Calculated properties

LuCuCoP2 (space group I-4m2), (100) surface, 7.5 Å film; PBEsol; surface energy σ 1.68 J m⁻²